the transfer of one hydrogen atom from CH3OH* to the surface, leaving CH2OH*, on Rh(111) initially covered with 1.9 Cp rings/nm² (supercell area of 1.57 nm²) was studied in optB88-vdW//rev-vdW-DF2 (remark: not checked against measurements), where its reaction energy (each species adsorbed separately) equals 0.00 eV.
Within PBE0-D3(BJ) on r2SCAN+rVV10 geometries, the reaction Si-N + H2S → Si-SH + H-N of one molecule with one Si-N bond in Si2N2O (amorphous) (one bond picked for low TS energy, r = 1.72 Å, attacked Si coordination: 1 O + 3 N, leaving N coordination: 3 Si (87°, 122° to the bond)) (remark: the same calculation in r2SCAN+rVV10 missed its lab check on reaction energies; a learned potential made the glass; the attacked bond doesn't fully break) is found to have a reaction energy (from the free gas and the empty glass, negative if favourable) of 0.54 eV.
Within HSE06-D3(BJ)//r2SCAN+rVV10, the etch step (*Si)2(*SiH)GeH → the surface without it + GeH2(g) (GeH2 leaving, with its neighbour's H) on Si0.5Ge0.5(100)(2×1) with two H per dimer (one on each atom) (at the Ge that starts bonded to H at 1.54, Si at 2.40, Si at 2.41 and Si at 2.44 Å, whose 2.41 Å bond breaks, whose 2.40 Å bond breaks, whose 2.44 Å bond breaks, 1.22 nm² cell) (remark: r2SCAN+rVV10 missed its lab check on desorption; for the first to leave a perfect terrace; one random arrangement of the alloy; other bonds change too) is found to have a reaction energy (to the separated products) of 5.97 eV.
the decomposition of surface-bound CHCHC to surface-bound CHC and CH on silicon-terminated Mo5Si3(110) was studied in rev-vdW-DF2 (remark: not checked against measurements), where its reaction energy (each species adsorbed separately) equals 0.10 eV.
Within rev-vdW-DF2, SiBr2* → SiBr* + Br* on the Sc/Si-terminated ScSi(010) surface (lattice constants c < a < b) (remark: not checked against measurements; an adsorbate has partly split) is found to have a reaction energy (each species adsorbed separately) of -1.28 eV.
the reaction Si(CH3)2(OC(CH3)(CHC(CH3)(O)))* → Si(CH3)(OC(CH3)(CHC(CH3)(O)))* + CH3* on Pt(111) was studied in rev-vdW-DF2 (remark: not checked against measurements), where its reaction energy (each species adsorbed separately) equals -0.55 eV.
the elementary step Al(acac)(CH3)2* → Al(acac)(CH3)* + CH3* on the nickel (111) surface (acac: acetylacetonate) was studied in rev-vdW-DF2 (remark: this method puts whole depositions too far uphill; a pose with a barely broken bond is lower), where its reaction energy (each species adsorbed separately) equals -0.71 eV.
Within rev-vdW-DF2, the reaction acac* + N2H4* → Hacac* + NH2NH* on Ir(100) (Hacac: acetylacetone (enol), acac: acetylacetonate) (remark: not checked against measurements) is found to have a reaction energy (each species adsorbed separately) of -0.26 eV.